Calculated properties

near-interface V_Ga at Al2O3/In0.5Ga0.5As(110), 5.0 Å into the In0.5Ga0.5As from interface 1, the upper (110) face of In0.5Ga0.5As against Al2O3, site bonded to 4 As by r²SCAN (remark: one site in one model; shallow levels aren't counted; the defect moves or rebonds away from this site) -> lowest-energy charge state over the entire In0.5Ga0.5As bandgap 1 e